Simulation summary

- BiKP₄O₁₂ in P2₁, monoclinic: r²SCAN per-atom electron population of the occupied K(3p) states 6.0, occupied K 3p band center relative to the valence band maximum -10.68 eV, per-atom electron population of the occupied Bi(6s) states 1.9, occupied Bi 6s band center relative to the valence band maximum -7.24 eV, per-atom electron population of the occupied Bi(6p) states 1.1, occupied Bi 6p band center relative to the valence band maximum -4.81 eV
- C4H8N3O3P in P21: r²SCAN+rVV10 per-atom electron population of the occupied O(2p) states 5.0, occupied O 2p band center relative to the valence band maximum -2.96 eV, per-atom electron population of the occupied N(2p) states 3.7, occupied N 2p band center relative to the valence band maximum -4.96 eV
- RuFeLa₂As₂O₂ in P4̄m2, tetragonal: r²SCAN per-atom electron population of the occupied La(5d) states 1.4, lanthanum 5d band centre (filled states only, Fermi level at zero) -4.43 eV, per-atom electron population of the occupied La(4f) states 0.2, lanthanum 4f band centre (filled states only, Fermi level at zero) -3.57 eV, per-atom electron population of the occupied Fe(3d) states 6.7, iron 3d band centre (filled states only, Fermi level at zero) -2.88 eV
- Bi₂Ag₃Pd₄ in P3̄m1, trigonal: r²SCAN per-atom electron population of the occupied Pd(4d) states 9.5, palladium 4d band centre (filled states only, Fermi level at zero) -2.67 eV, per-atom electron population of the occupied Ag(4d) states 9.8, silver 4d band centre (filled states only, Fermi level at zero) -4.72 eV, per-atom electron population of the occupied Bi(6s) states 1.8, bismuth 6s band centre (filled states only, Fermi level at zero) -11.24 eV
- NbRb₂Cl₅F in I4mm, tetragonal: r²SCAN+rVV10 per-atom electron population of the occupied F(2p) states 5.5, occupied F 2p band center relative to the valence band maximum -6.25 eV
- RhCoBaAs₂ in I4̄m2, tetragonal: r²SCAN per-atom electron population of the occupied As(4s) states 1.7, arsenic 4s band centre (filled states only, Fermi level at zero) -11.74 eV, per-atom electron population of the occupied As(4p) states 4.0, arsenic 4p band centre (filled states only, Fermi level at zero) -3.90 eV
- Co3C in Pnma: r²SCAN per-atom electron population of the occupied Co(3d) states 7.7, cobalt 3d band centre (filled states only, Fermi level at zero) -2.76 eV, per-atom electron population of the occupied C(2p) states 3.5, carbon 2p band centre (filled states only, Fermi level at zero) -6.16 eV
- Al₂AgFe in P4/mmm, tetragonal: r²SCAN per-atom electron population of the occupied Fe(3d) states 7.1, iron 3d band centre (filled states only, Fermi level at zero) -2.03 eV, per-atom electron population of the occupied Ag(4d) states 9.7, silver 4d band centre (filled states only, Fermi level at zero) -6.17 eV, per-atom electron population of the occupied Al(3p) states 2.4, aluminum 3p band centre (filled states only, Fermi level at zero) -4.30 eV
- Ni3S2 in R32: r²SCAN per-atom electron population of the occupied Ni(3d) states 8.8, nickel 3d band centre (filled states only, Fermi level at zero) -2.17 eV, per-atom electron population of the occupied S(3p) states 4.6, sulfur 3p band centre (filled states only, Fermi level at zero) -5.77 eV
- KCO in I4/mmm, tetragonal: r²SCAN per-atom electron population of the occupied K(3p) states 6.0, occupied K 3p band center relative to the valence band maximum -13.75 eV, per-atom electron population of the occupied C(2p) states 2.5, occupied C 2p band center relative to the valence band maximum -3.88 eV, per-atom electron population of the occupied O(2p) states 4.8, occupied O 2p band center relative to the valence band maximum -4.79 eV
- AuRhLaSi₂ in I4̄m2, tetragonal: r²SCAN per-atom electron population of the occupied La(5d) states 2.2, lanthanum 5d band centre (filled states only, Fermi level at zero) -2.79 eV, per-atom electron population of the occupied La(4f) states 0.2, lanthanum 4f band centre (filled states only, Fermi level at zero) -2.28 eV, per-atom electron population of the occupied Rh(4d) states 8.4, rhodium 4d band centre (filled states only, Fermi level at zero) -2.54 eV
- ScZrTi in P-6m2: r²SCAN per-atom electron population of the occupied Sc(3d) states 2.0, scandium 3d band centre (filled states only, Fermi level at zero) -1.05 eV, per-atom electron population of the occupied Zr(4d) states 3.1, zirconium 4d band centre (filled states only, Fermi level at zero) -1.26 eV, per-atom electron population of the occupied Ti(3d) states 2.9, titanium 3d band centre (filled states only, Fermi level at zero) -0.88 eV
- Sn₂In₂Se₅ in C2/m, monoclinic: r²SCAN+rVV10 per-atom electron population of the occupied Se(4p) states 4.5, occupied Se 4p band center relative to the valence band maximum -3.42 eV
- SnNi₁₄Ti in P4/mmm, tetragonal: r²SCAN per-atom electron population of the occupied Sn(5p) states 3.1, tin 5p band centre (filled states only, Fermi level at zero) -4.85 eV
- Pt₂NaS₃ in P6₃mc, hexagonal: r²SCAN per-atom electron population of the occupied Pt(5d) states 8.6, occupied Pt 5d band center relative to the valence band maximum -2.75 eV, per-atom electron population of the occupied S(3p) states 4.5, occupied S 3p band center relative to the valence band maximum -3.32 eV
- rock-salt PbPo: r²SCAN+rVV10 per-atom electron population of the occupied Pb(6s) states 1.9, occupied Pb 6s band center relative to the valence band maximum -7.83 eV, per-atom electron population of the occupied Pb(6p) states 1.9, occupied Pb 6p band center relative to the valence band maximum -2.74 eV, per-atom electron population of the occupied Po(6p) states 4.3, occupied Po 6p band center relative to the valence band maximum -1.90 eV
- AlBa₂LiS₄ in P2₁/m, monoclinic: r²SCAN+rVV10 per-atom electron population of the occupied Ba(5p) states 6.0, occupied Ba 5p band center relative to the valence band maximum -11.81 eV, per-atom electron population of the occupied Al(3p) states 1.7, per-atom electron population of the occupied S(3p) states 5.2, occupied S 3p band center relative to the valence band maximum -1.54 eV
- AlPd₂Ce in Pnma, orthorhombic: r²SCAN per-atom electron population of the occupied Ce(5d) states 2.1, cerium 5d band centre (filled states only, Fermi level at zero) -2.57 eV, per-atom electron population of the occupied Ce(4f) states 1.2, cerium 4f band centre (filled states only, Fermi level at zero) -0.33 eV, per-atom electron population of the occupied Pd(4d) states 9.3, palladium 4d band centre (filled states only, Fermi level at zero) -3.43 eV
- K₂HfAs₂O₈ in P3̄, trigonal: r²SCAN per-atom electron population of the occupied K(3p) states 6.0, occupied K 3p band center relative to the valence band maximum -11.02 eV, per-atom electron population of the occupied Hf(5d) states 1.7, occupied Hf 5d band center relative to the valence band maximum -3.18 eV, per-atom electron population of the occupied As(4s) states 0.5, occupied As 4s band center relative to the valence band maximum -7.82 eV
- InZnZr in Amm2, orthorhombic: r²SCAN per-atom electron population of the occupied Zr(4d) states 3.4, zirconium 4d band centre (filled states only, Fermi level at zero) -1.64 eV, per-atom electron population of the occupied Zn(3d) states 9.9, zinc 3d band centre (filled states only, Fermi level at zero) -7.25 eV, per-atom electron population of the occupied In(5s) states 1.2, indium 5s band centre (filled states only, Fermi level at zero) -5.93 eV
- La3MgAg in Cmcm: r²SCAN per-atom electron population of the occupied La(5d) states 2.4, lanthanum 5d band centre (filled states only, Fermi level at zero) -1.12 eV, per-atom electron population of the occupied La(4f) states 0.1, lanthanum 4f band centre (filled states only, Fermi level at zero) -0.77 eV, per-atom electron population of the occupied Ag(4d) states 9.7, silver 4d band centre (filled states only, Fermi level at zero) -4.71 eV
- GaZn₄La₅ in P4/mmm, tetragonal: r²SCAN per-atom electron population of the occupied La(5d) states 2.6, lanthanum 5d band centre (filled states only, Fermi level at zero) -1.59 eV, per-atom electron population of the occupied La(4f) states 0.2, lanthanum 4f band centre (filled states only, Fermi level at zero) -0.95 eV, per-atom electron population of the occupied Zn(3d) states 9.9, zinc 3d band centre (filled states only, Fermi level at zero) -7.18 eV
- Zn₂CaSr in Pmc2₁, orthorhombic: r²SCAN per-atom electron population of the occupied Zn(3d) states 10, zinc 3d band centre (filled states only, Fermi level at zero) -7.35 eV
- ZrCu6Si2 in P4/mmm: r²SCAN per-atom electron population of the occupied Zr(4d) states 3.3, zirconium 4d band centre (filled states only, Fermi level at zero) -2.70 eV, per-atom electron population of the occupied Cu(3d) states 9.7, copper 3d band centre (filled states only, Fermi level at zero) -3.41 eV, per-atom electron population of the occupied Si(3p) states 3.2, silicon 3p band centre (filled states only, Fermi level at zero) -4.39 eV
- InSeBr in P2₁/c, monoclinic: r²SCAN+rVV10 per-atom electron population of the occupied In(5s) states 1.0, occupied In 5s band center relative to the valence band maximum -5.29 eV, per-atom electron population of the occupied In(5p) states 1.5, per-atom electron population of the occupied Se(4p) states 4.5, occupied Se 4p band center relative to the valence band maximum -1.65 eV, per-atom electron population of the occupied Br(4p) states 5.3
- Mn₂BaAs₂ in I4/mmm, tetragonal: r²SCAN per-atom electron population of the occupied Ba(5p) states 6.0, occupied Ba 5p band center relative to the valence band maximum -13.95 eV, per-atom electron population of the occupied Mn(3d) states 5.5, occupied Mn 3d band center relative to the valence band maximum -3.08 eV, per-atom electron population of the occupied As(4s) states 1.7, occupied As 4s band center relative to the valence band maximum -10.81 eV
- (H6IO6)(HSO4) in P-1: r²SCAN+rVV10 per-atom electron population of the occupied O(2p) states 4.9, occupied O 2p band center relative to the valence band maximum -2.86 eV
- BiSn₂Pd₈ in Immm, orthorhombic: r²SCAN per-atom electron population of the occupied Pd(4d) states 9.4, palladium 4d band centre (filled states only, Fermi level at zero) -2.94 eV, per-atom electron population of the occupied Sn(5s) states 1.3, tin 5s band centre (filled states only, Fermi level at zero) -8.25 eV, per-atom electron population of the occupied Sn(5p) states 2.6, tin 5p band centre (filled states only, Fermi level at zero) -3.91 eV
- Ag₂TlNaCl₆ in R3, rhombohedral: r²SCAN+rVV10 per-atom electron population of the occupied Tl(6s) states 1.1, occupied Tl 6s band center relative to the valence band maximum -6.94 eV, per-atom electron population of the occupied Tl(6p) states 1.3, per-atom electron population of the occupied Ag(4d) states 9.9, occupied Ag 4d band center relative to the valence band maximum -1.77 eV, per-atom electron population of the occupied Cl(3p) states 5.5
- Au₃Rb₂FrP₂ in R3̄m, rhombohedral: r²SCAN+rVV10 per-atom electron population of the occupied Rb(4p) states 6.0, occupied Rb 4p band center relative to the valence band maximum -11.88 eV, per-atom electron population of the occupied Au(5d) states 9.7, occupied Au 5d band center relative to the valence band maximum -3.73 eV, per-atom electron population of the occupied P(3p) states 4.3, occupied P 3p band center relative to the valence band maximum -2.12 eV
- Al₂Zn₄Sr₃ in C2/m, monoclinic: r²SCAN per-atom electron population of the occupied Zn(3d) states 10, zinc 3d band centre (filled states only, Fermi level at zero) -7.22 eV, per-atom electron population of the occupied Al(3p) states 3.3, aluminum 3p band centre (filled states only, Fermi level at zero) -1.73 eV
- LaPdSb in F-43m: r²SCAN+rVV10 per-atom electron population of the occupied Sb(5s) states 1.5, occupied Sb 5s band center relative to the valence band maximum -9.31 eV, per-atom electron population of the occupied Sb(5p) states 3.7, occupied Sb 5p band center relative to the valence band maximum -2.44 eV